First-principles data

With GGA-PBEsol, we obtain for ScHfZr2 (P4/mmm) a Debye temperature ΘD from the average sound velocity of 275.7 K.
Calculations on K3NaC4N4 (Fmm2) with PET-OMAD-S (machine-learned potential) yield a Debye temperature ΘD from the average sound velocity of 219.3 K.